DFT results

Crystal  Symmetry  System  Method  Remark  Result
La2C2N4O  C2/c  Ca substituting for La, 1 in 8  HSE06  -  ΔE_sub 3.99 eV
AuNi₂Zr₂  P4/mbm, No. 127  -  HSE06  -  average DOS within approximately ±0.2 eV of the Fermi level 0.379 states/eV per atom
ordered GaSb₀.₅As₀.₅  Cm, No. 8  -  r2SCAN+D4  -  enthalpy of mixing ΔH_mix from the P63mc end members GaAs and GaSb 35.43 meV per atom
Ga₇P₅Sb₂  Cm, No. 8  Zn_Ga (site 3 of 7), 1 in 21  r2SCAN  -  lattice constant a 6.873 Å; b-axis length 3.970 Å; c-axis lattice parameter 23.15 Å; average distance from the dopant site to its 4 nearest neighbors 2.456 Å; relative change in volume per atom -0.475 %
AuPd₁₄Zr  P4/mmm, No. 123  V_Pd× (site 5 of 5), 32-atom cell, from the pure elements  PBEsol  -  E_f 1.57 eV
ZnRhHfSc(110) surface  P4mm, No. 99  6.9 Å film  LDA  -  surface energy σ 1.96 J m⁻²
AuInBaGe₂  I4mm, No. 107  V_Au×, 25-atom cell  HSEsol  -  average DOS within approximately ±0.4 eV of the Fermi level 0.339 states/eV per atom
Cd4Zn4Se7Te  P3m1  neutral Se vacancy (site 6 of 7), 48-atom cell, from the pure elements  r2SCAN+D3(BJ)-ATM  doubtful: it includes the strain energy of another functional's geometry  E_f 3.84 eV
BaPbSrBN₃  I4/mmm, No. 139  -  PBEsol  -  median optical transition energy E_med 3.351 eV
Sn₅Ge₃Si₄  P3m1, No. 156  As_Ge (next to 3 Ge and 1 Sn), 1 in 9  HSE06  doubtful: it includes the strain energy of another functional's geometry  ΔE_sub 0.40 eV
NiRu₂(001) surface  Cmcm, No. 63  10.5 Å film  r2SCAN  -  work function φ 5.10 eV
betaII-MnLi₂SiO₄  -  V_O× (site 1 of 3), 32-atom cell  DD-RSH-CAM  -  calculated largest spacing between adjacent energy levels near the Fermi level 5.490 eV; calculated HOMO-LUMO gap 5.490 eV; total spin magnetic moment of the cell 20 μ_B; maximum site-projected spin moment 4.664 μ_B